{"formula": "Fe2Al3Si", "sg": "Fd-3m, No. 227", "xc": "DFT-r2SCAN", "V_zz(Si) [×10²¹ V/m²]": -5.72, "EFG asymmetry (Si)": 0.00}
{"formula": "CsYZnTe2Se", "sg": "Cmcm, No. 63", "xc": "r²SCAN+rVV10", "V_zz(Se) [×10²¹ V/m²]": 13.4, "EFG asymmetry (Se)": 0.24}
{"formula": "Ni2ScSnO6", "sg": "R3, No. 146", "xc": "r²SCAN+U", "V_zz(Sc) [×10²¹ V/m²]": 2.05, "EFG asymmetry (Sc)": 0.00, "absolute value of the nuclear quadrupole coupling constant of scandium [MHz]": 10.9, "highest-frequency Sc NQR line [MHz]": 2.33, "V_zz(Sn) [×10²¹ V/m²]": 3.96, "EFG asymmetry (Sn)": 0.00}
{"formula": "Y3SbS2", "sg": "P-3m1", "xc": "DFT-r2SCAN", "V_zz(Sb) [×10²¹ V/m²]": 2.58, "EFG asymmetry (Sb)": 0.00, "absolute value of the nuclear quadrupole coupling constant of antimony [MHz]": 33.8, "highest-frequency Sb NQR line [MHz]": 10.1, "V_zz(S) [×10²¹ V/m²]": -1.30, "EFG asymmetry (S)": 0.00}
{"formula": "LaZrSbO6", "sg": "P-31c", "xc": "DFT-r2SCAN", "V_zz(O) [×10²¹ V/m²]": 7.01, "EFG asymmetry (O)": 0.23, "absolute value of the nuclear quadrupole coupling constant of oxygen [MHz]": 4.34, "highest-frequency O NQR line [MHz]": 1.29}
{"formula": "BaPtCd2", "sg": "Cmcm, No. 63", "xc": "DFT-r2SCAN", "V_zz(Ba) [×10²¹ V/m²]": 7.91, "EFG asymmetry (Ba)": 0.70, "absolute value of the nuclear quadrupole coupling constant of barium [MHz]": 45.1, "highest-frequency Ba NQR line [MHz]": 24.4, "V_zz(Cd) [×10²¹ V/m²]": 6.01, "EFG asymmetry (Cd)": 0.51}
{"formula": "NiAu2Zn4", "sg": "I4/mmm, No. 139", "xc": "DFT-r2SCAN", "V_zz(Ni) [×10²¹ V/m²]": -0.32, "EFG asymmetry (Ni)": 0.00, "absolute value of the nuclear quadrupole coupling constant of nickel [MHz]": 1.26, "highest-frequency Ni NQR line [MHz]": 0.629, "V_zz(Zn) [×10²¹ V/m²]": 5.50, "EFG asymmetry (Zn)": 0.35}
{"formula": "Sc6C2Se3S", "sg": "C2/m, No. 12", "xc": "DFT-r2SCAN", "V_zz(C) [×10²¹ V/m²]": -0.06, "EFG asymmetry (C)": 0.86, "V_zz(S) [×10²¹ V/m²]": -0.70, "EFG asymmetry (S)": 0.09, "absolute value of the nuclear quadrupole coupling constant of sulfur [MHz]": 1.17, "highest-frequency S NQR line [MHz]": 0.588}
{"formula": "Hf6AgAs2", "sg": "P-62m", "xc": "DFT-r2SCAN", "V_zz(Ag) [×10²¹ V/m²]": 5.41, "EFG asymmetry (Ag)": 0.00, "V_zz(As) [×10²¹ V/m²]": 0.23, "EFG asymmetry (As)": 0.00, "absolute value of the nuclear quadrupole coupling constant of arsenic [MHz]": 1.74, "highest-frequency As NQR line [MHz]": 0.869}
{"formula": "CaZn2Al", "sg": "Cmcm", "xc": "DFT-r2SCAN", "V_zz(Ca) [×10²¹ V/m²]": 0.87, "EFG asymmetry (Ca)": 0.59, "absolute value of the nuclear quadrupole coupling constant of calcium [MHz]": 0.856, "highest-frequency Ca NQR line [MHz]": 0.177, "V_zz(Zn) [×10²¹ V/m²]": -2.11, "EFG asymmetry (Zn)": 0.11}
{"formula": "Ag2AuF6", "sg": "C2/c, No. 15", "xc": "DFT-r2SCAN", "V_zz(Ag) [×10²¹ V/m²]": 7.76, "EFG asymmetry (Ag)": 0.41}
{"formula": "Sc5NiTe2", "sg": "Pbam, No. 55", "xc": "DFT-r2SCAN", "V_zz(Ni) [×10²¹ V/m²]": 3.94, "EFG asymmetry (Ni)": 0.49, "absolute value of the nuclear quadrupole coupling constant of nickel [MHz]": 15.4, "highest-frequency Ni NQR line [MHz]": 8.01, "V_zz(Te) [×10²¹ V/m²]": 2.94, "EFG asymmetry (Te)": 0.89}
{"formula": "La2Rh2Ga", "sg": "C2/c, No. 15", "xc": "DFT-r2SCAN", "V_zz(Ga) [×10²¹ V/m²]": -4.41, "EFG asymmetry (Ga)": 0.22, "absolute value of the nuclear quadrupole coupling constant of gallium [MHz]": 18.2, "highest-frequency Ga NQR line [MHz]": 9.18}
{"formula": "Au4BiSb", "sg": "Amm2, No. 38", "xc": "DFT-r2SCAN", "V_zz(Bi) [×10²¹ V/m²]": -12.1, "EFG asymmetry (Bi)": 0.21, "absolute value of the nuclear quadrupole coupling constant of bismuth [MHz]": 124, "highest-frequency Bi NQR line [MHz]": 20.5, "V_zz(Sb) [×10²¹ V/m²]": 5.87, "EFG asymmetry (Sb)": 0.58}
{"formula": "La3AsSe6", "sg": "Cmc21, No. 36", "xc": "r²SCAN+rVV10", "V_zz(As) [×10²¹ V/m²]": -8.02, "EFG asymmetry (As)": 0.51, "absolute value of the nuclear quadrupole coupling constant of arsenic [MHz]": 60.3, "highest-frequency As NQR line [MHz]": 31.5}
{"formula": "PtC10N2H10Cl2", "sg": "P-1, No. 2", "xc": "r²SCAN+rVV10", "V_zz(N) [×10²¹ V/m²]": -3.47, "EFG asymmetry (N)": 0.09, "absolute value of the nuclear quadrupole coupling constant of nitrogen [MHz]": 1.72, "highest-frequency N NQR line [MHz]": 1.33, "V_zz(Cl) [×10²¹ V/m²]": 20.7, "EFG asymmetry (Cl)": 0.12}
{"formula": "BaSrMgP2", "sg": "Cmc21", "xc": "r²SCAN+rVV10", "V_zz(Ba) [×10²¹ V/m²]": 12.0, "EFG asymmetry (Ba)": 0.57, "absolute value of the nuclear quadrupole coupling constant of barium [MHz]": 68.6, "highest-frequency Ba NQR line [MHz]": 36.1, "V_zz(Sr) [×10²¹ V/m²]": 6.70, "EFG asymmetry (Sr)": 0.37}
{"formula": "RbInSiTe4", "sg": "P21/m, No. 11", "xc": "r²SCAN+rVV10", "V_zz(Rb) [×10²¹ V/m²]": 1.57, "EFG asymmetry (Rb)": 0.21, "absolute value of the nuclear quadrupole coupling constant of rubidium [MHz]": 5.06, "highest-frequency Rb NQR line [MHz]": 2.55, "V_zz(In) [×10²¹ V/m²]": -8.06, "EFG asymmetry (In)": 0.33}
{"formula": "Pd6BP", "sg": "P-31c, No. 163", "xc": "DFT-r2SCAN", "V_zz(B) [×10²¹ V/m²]": 0.16, "EFG asymmetry (B)": 0.00, "absolute value of the nuclear quadrupole coupling constant of boron [MHz]": 0.157, "highest-frequency B NQR line [MHz]": 0.078, "V_zz(P) [×10²¹ V/m²]": 1.27, "EFG asymmetry (P)": 0.00}
{"formula": "Rb3KPd2As2", "sg": "Pm, No. 6", "xc": "r²SCAN+rVV10", "V_zz(K) [×10²¹ V/m²]": -1.14, "EFG asymmetry (K)": 0.12, "absolute value of the nuclear quadrupole coupling constant of potassium [MHz]": 1.66, "highest-frequency K NQR line [MHz]": 0.832}
{"formula": "NaMnInBr4", "sg": "P21/m, No. 11", "xc": "r²SCAN+U+rVV10", "V_zz(Na) [×10²¹ V/m²]": -0.46, "EFG asymmetry (Na)": 0.64, "absolute value of the nuclear quadrupole coupling constant of sodium [MHz]": 1.15, "highest-frequency Na NQR line [MHz]": 0.614, "V_zz(Mn) [×10²¹ V/m²]": 1.40, "EFG asymmetry (Mn)": 0.97}
{"formula": "FePd5Au2", "sg": "I4/mmm", "xc": "DFT-r2SCAN", "V_zz(Fe) [×10²¹ V/m²]": -2.32, "EFG asymmetry (Fe)": 0.00}
{"formula": "FrBa2Nb3O10", "sg": "P4/mmm", "xc": "DFT-r2SCAN", "V_zz(Fr) [×10²¹ V/m²]": 3.22, "EFG asymmetry (Fr)": 0.00, "V_zz(Ba) [×10²¹ V/m²]": 2.31, "EFG asymmetry (Ba)": 0.00, "absolute value of the nuclear quadrupole coupling constant of barium [MHz]": 13.2, "highest-frequency Ba NQR line [MHz]": 6.58}
{"formula": "Ba2BiS3", "sg": "Immm, No. 71", "xc": "r²SCAN+rVV10", "V_zz(Ba) [×10²¹ V/m²]": 6.23, "EFG asymmetry (Ba)": 0.42, "absolute value of the nuclear quadrupole coupling constant of barium [MHz]": 35.6, "highest-frequency Ba NQR line [MHz]": 18.3, "V_zz(Bi) [×10²¹ V/m²]": -62.8, "EFG asymmetry (Bi)": 0.10}